DFT-PBE predicts that the (010) surface of GeSiO4 in Cc (4.4 Å film) has an IP of 8.3 eV.
DFT-PBE gives a sheet of GeAsSe an IP of 5.6 eV.
DFT-PBEsol gives Ga$_2$AlAs$_3$ (010) in Imm2 (6.0 Å film) an IP of 5.2 eV.
DFT-PBE gives InAlPSb (11$\bar{2}$0) in P3m1 (8.5 Å film) an IP of 4.9 eV.
optB88-vdW predicts that a sheet of BiSbSe3 in Cm (1 layer) (remark: doubtful) has an IP of 6.1 eV.
DFT-PBEsol gives InAlN$_2$ (11$\bar{2}$0) in P3m1 (8.3 Å film) an IP of 5.3 eV.
DFT-PBEsol gives a film, in (10$\bar{1}$0) orientation, of ZnTe (about 11 Å thick, with S for the outermost Te) an IP of 5.4 eV.
rSCAN gives B1 LiF (001) (4.0 Å film) an IP of 8.2 eV. In the lab, LiF (Fm-3m) shows an ionisation energy of 12.3 eV (approximate; called work function, vacuum level to valence band top).